DFT results

According to r2SCAN+D3(BJ), Zr substituting for V in MgVO2 (I41/amd) (1 in 8) has a net spin moment of the cell of 1 μB and a largest spin moment on one atom of 2.316 μB.